Simulation summary

According to LAK on r2SCAN geometries, an O atom (bonded to 3 In and 1 Zn at 2.11 to 2.19 Å) in a-In-Zn-O (cation ratio In:Zn = 5:1) (quenched structure 6, no defects) (remark: such values missed their lab check; a learned potential made the glass) has a quadrupole coupling C_Q of ¹⁷O of 1.22 MHz.
According to LAK on r2SCAN geometries, an O atom (bonded to 1 In and 2 Ga; 3.23 Å from the defect) at an O vacancy (charge +2; the missing O was bonded to 3 Ga; nearest metals Ga at 1.8 Å, Ga at 2.0 Å, Ga at 2.3 Å, Ga at 2.5 Å and Ga at 3.2 Å) in a-In-Ga-O (cation ratio In:Ga = 1:5) (remark: such values missed their lab check; a learned potential made the glass; includes a lasting rearrangement of the glass) has a quadrupole coupling C_Q of ¹⁷O of 5.12 MHz.
According to LAK on r2SCAN geometries, an O atom (bonded to 2 In and 2 Zn; to 3 In and 1 Zn without the defect; 1.59 Å from the defect) at an O vacancy with one H 3.7 Å away (charge +1; as H on metal; the missing O was bonded to 3 In and 1 Zn; the metals nearest to the vacant site are Zn at 1.6 Å, In at 2.1 Å, In at 2.6 Å, Zn at 3.0 Å and In at 3.0 Å) in non-crystalline In–Ga–Zn oxide with [In]:[Ga]:[Zn] = 5:1:3 (remark: such values missed their lab check; a learned potential made the glass) has a quadrupole coupling C_Q of ¹⁷O of 3.78 MHz.
According to HSE06 on r2SCAN geometries, an O atom (bonded to 3 Ga; 2.48 Å from the defect) at an O vacancy (charge 0; the missing O was bonded to 2 In and 1 Ga; nearest metals Ga at 1.5 Å, In at 2.4 Å, In at 2.5 Å, Zn at 2.9 Å and Ga at 2.9 Å) in non-crystalline In–Ga–Zn oxide with [In]:[Ga]:[Zn] = 2:3:1 (remark: such values missed their lab check; a learned potential made the glass) has a quadrupole coupling C_Q of ¹⁷O of 6.25 MHz.
According to r2SCAN with semicore states, an O atom (bonded to 4 In at 2.15 to 2.36 Å) in non-crystalline In₂O₃ (quenched structure 5, no defects) (remark: such values missed their lab check; a learned potential made the glass) has a quadrupole coupling C_Q of ¹⁷O of 1.13 MHz.
According to r2SCAN with semicore states, an O atom (bonded to 2 Ga and 1 Zn at 1.85 to 1.93 Å) in non-crystalline In–Ga–Zn oxide with [In]:[Ga]:[Zn] = 1:3:6 (quenched structure 5, no defects) (remark: such values missed their lab check; a learned potential made the glass) has a quadrupole coupling C_Q of ¹⁷O of 4.40 MHz.
At the r²SCAN level, an O atom (bonded to 2 Ga and 1 Zn; 3.35 Å from the defect) at an O vacancy (charge +2; the missing O was bonded to 2 Ga and 1 Zn; nearest metals Ga at 1.9 Å, Ga at 2.1 Å, Zn at 2.5 Å, Ga at 3.4 Å and Ga at 3.5 Å) in amorphous Ga-Zn oxide (Ga:Zn = 2:1) (remark: such values missed their lab check; a learned potential made the glass) shows a quadrupole coupling C_Q of ¹⁷O of 6.09 MHz and a field-gradient asymmetry η of 0.29.
According to LAK on r2SCAN geometries, an O atom (bonded to 4 In; 3.32 Å from the defect) at an O vacancy (charge 0; the missing O was bonded to 1 In and 2 Ga; nearest metals Ga at 1.7 Å, Ga at 2.0 Å, In at 2.4 Å, In at 2.9 Å and Ga at 3.7 Å) in amorphous In-Ga oxide (In:Ga = 2:1) (remark: such values missed their lab check; a learned potential made the glass; it may ionize in a larger cell; the sign means little, as η is near 1) has a quadrupole coupling C_Q of ¹⁷O of -2.12 MHz.
At the HSE06 on r2SCAN geometries level, an O atom (neighbours Ga at 1.80 Å (which has 4 O), Ga at 1.86 Å (4 O), Zn at 2.05 Å (5 O); 3.01 Å from the defect) at an O vacancy (charge 0; the missing O was bonded to 1 In and 2 Ga; nearest metals Ga at 1.8 Å, In at 1.8 Å, Ga at 2.8 Å, Ga at 3.3 Å and Zn at 3.3 Å) in non-crystalline In–Ga–Zn oxide with [In]:[Ga]:[Zn] = 1:3:2 (remark: such values missed their lab check; a learned potential made the glass) shows a quadrupole coupling C_Q of ¹⁷O of -4.61 MHz and a field-gradient asymmetry η of 0.80.
According to r²SCAN, an O atom (bonded to 1 In, 2 Ga and 1 Zn; 3.94 Å from the defect) at interstitial H (charge -1; as a hydroxyl; nearest metals Ga at 2.3 Å, Ga at 2.5 Å, Ga at 2.5 Å, Ga at 2.6 Å and Ga at 2.7 Å) in non-crystalline In–Ga–Zn oxide with [In]:[Ga]:[Zn] = 1:4:1 (remark: such values missed their lab check; a learned potential made the glass; it may ionize in a larger cell; metals trap two of the electrons, and in HSE06 such forms are almost never as stable as charge +1) has a quadrupole coupling C_Q of ¹⁷O of -4.87 MHz and a field-gradient asymmetry η of 0.78.
At the LAK on r2SCAN geometries level, an O atom (bonded to 3 In and 1 Zn; 3.42 Å from the defect) at an O vacancy (charge 0; the missing O was bonded to 4 In; nearest metals In at 2.0 Å, In at 2.0 Å, In at 2.5 Å, In at 2.6 Å and In at 3.3 Å) in a-In-Zn-O (cation ratio In:Zn = 2:1) (remark: such values missed their lab check; a learned potential made the glass; it may ionize in a larger cell; includes a lasting rearrangement of the glass) shows a quadrupole coupling C_Q of ¹⁷O of 2.31 MHz.
According to LAK on r2SCAN geometries, an O atom (bonded to 1 In and 3 Zn; to 4 Zn without the defect; 3.04 Å from the defect) at an O vacancy holding two H (charge 0; as two H on metals; the missing O was bonded to 1 Ga and 3 Zn; nearest metals Zn at 1.9 Å, Zn at 2.0 Å, Zn at 2.5 Å, Ga at 3.2 Å and Zn at 3.3 Å) in non-crystalline In–Ga–Zn oxide with [In]:[Ga]:[Zn] = 2:1:3 (remark: such values missed their lab check; a learned potential made the glass) has a quadrupole coupling C_Q of ¹⁷O of -2.42 MHz.
At the LAK on r2SCAN geometries level, an O atom (bonded to 2 Ga and 1 Zn; 3.25 Å from the defect) at an O vacancy with one H 3.7 Å away (charge -1; as H on metal; the missing O was bonded to 1 In, 1 Ga and 2 Zn; the metals nearest to the vacant site are Ga at 1.2 Å, Ga at 1.7 Å, Ga at 2.8 Å, Zn at 3.0 Å and In at 3.3 Å) in amorphous InGaZnO₄ cooled from the melt at 3 K/ps (remark: such values missed their lab check; a learned potential made the glass; it may ionize in a larger cell; metals trap two of the electrons, and in HSE06 such forms are almost never as stable as charge +1) shows a quadrupole coupling C_Q of ¹⁷O of 4.75 MHz.
At the r2SCAN with semicore states level, an O atom (bonded to 2 In, 1 Ga and 1 Zn at 1.82 to 2.53 Å) in non-crystalline In–Ga–Zn oxide with [In]:[Ga]:[Zn] = 2:1:2 (quenched structure 5, no defects) (remark: such values missed their lab check; a learned potential made the glass) shows a quadrupole coupling C_Q of ¹⁷O of 2.84 MHz.
According to r²SCAN, an O atom (bonded to 3 In and 1 Zn; 3.53 Å from the defect) at an O vacancy (charge +2; the missing O was bonded to 2 In and 2 Zn; nearest metals In at 2.2 Å, Zn at 2.5 Å, Zn at 2.5 Å, Zn at 2.9 Å and Zn at 3.2 Å) in non-crystalline In–Ga–Zn oxide with [In]:[Ga]:[Zn] = 5:1:6 (remark: such values missed their lab check; a learned potential made the glass; includes a lasting rearrangement of the glass; the sign means little, as η is near 1) has a quadrupole coupling C_Q of ¹⁷O of 2.82 MHz and a field-gradient asymmetry η of 0.96.
According to r²SCAN, an O atom (bonded to 2 In, 1 Ga and 1 Zn; 3.12 Å from the defect) at interstitial H (charge +1; as a hydroxyl; nearest metals In at 2.5 Å, In at 2.5 Å, In at 2.6 Å, In at 3.1 Å and Ga at 3.3 Å) in non-crystalline In–Ga–Zn oxide with [In]:[Ga]:[Zn] = 3:2:1 (remark: such values missed their lab check; a learned potential made the glass) has a quadrupole coupling C_Q of ¹⁷O of 2.04 MHz and a field-gradient asymmetry η of 0.66.